Computed values

r2SCAN+rVV10 predicts that AuNiF6 (R-3, no. 148) has a volume of 12.0 Å³/atom.
CAM-B3LYP predicts that SrTaNO2 (Ima2, no. 46) ((001) biaxial strain, ε = -4.5%) has a calculated band gap of 4.56 eV. As measured, unstrained SrTaNO2 (perovskite, I4/mcm) has an optical gap of 2.2 eV (diffuse reflectance).
rVV10 gives C4H9Cl2F3O3PSeSb (P21/c) (on the lattice of C4H9Cl2F3O3PSSb) (remark: without LO-TO splitting) a top optical phonon of 3091 cm-1.
r2SCAN+D3(BJ) gives CAuClSe (Cmcm, no. 63) ((010) biaxial strain, ε = -0.5%) a hole mass (harmonic mean over directions) of 1.120 m_e.